Calculated properties

* polar orthorhombic (Pca21) HfO2 with In on 6.25% of the cation sites and compensating vacancies on 1.56% of the O sites, coherently strained (111) film, -2% biaxial, disorder represented by one Hf30In2O63 quasirandom cell, single ferroelectric domain, 1-axis long, 3-axis parallel to the fluorite-referenced polarization: DFT (LDA) (remark: not checked against measurements) piezoelectric constant d33,f of a clamped film (along its normal) -2.23 pm/V
* SiHBr* → SiBr* + H* on W(110): r²SCAN+rVV10//rev-vdW-DF2 (remark: the same calculation in rev-vdW-DF2 missed its lab check) activation barrier from the adsorbed reactant 0.02 eV
* amorphous SiO2 with 4.1 OH per nm², carrying the product of Ru(chd)(CO)3 → Ru(chd)(CO)2* + CO, reaction Ru(chd)(CO)2* + H2 → Ru(chd)(CO)2(H2) (which leaves the surface), slab cell with a surface area of 1.45 nm²: r²SCAN+rVV10 (remark: not checked against measurements; one patch of a glass that a learned potential made; the precursor's own reaction is doubtful; the slab has a lower form) reaction energy (from the separated reactants to the adsorbed products) -0.41 eV, reaction energy (from the separated reactants to the separated products) 0.29 eV, desorption energy of the gaseous product 0.70 eV
* reaction BH(NH2)2(g) → BH(NH2)(g) + NH2(g): r²SCAN-D4//ωB97X-D3(BJ) (remark: not checked against measurements) bond dissociation energy at 0 K 5.21 eV